Simulation summary

interstitial H at a high-Σ asymmetric grain boundary in bcc Mo (Σ75, (3 -4 0)/(2 -11 10), 52.2°), site at rank 24 of 210 in descending stability according to a machine-learned interatomic potential, solute atoms per area 0.67 nm⁻² by DFT-r2SCAN (remark: not checked against measurements) -> segregation energy E_seg, referenced to the lowest-energy site in bulk Mo (negative means segregation is favorable) -0.63 eV